Simulation summary

## GeZrO4 (space group P-4m2)
SevenNet-0 (machine-learned potential) results
formation energy: -2.25 eV per atom

## SnSiO4 (space group I41md)
r2SCAN+rVV10 results
remark: doubtful: it includes the strain energy of another functional's geometry
formation energy: -2.35 eV per atom

## In6TeSe2S3 (space group Cm), -3.6% strain applied along the [100] axis
HSE06@PBE results
calculated smallest direct gap: 1.223 eV

## Ga2InYO6 (space group P-3m1), +3% equibiaxial strain in (0001), other strain components zero
DFT-LDA results
hole mass (harmonic mean over directions): 1.885 m_e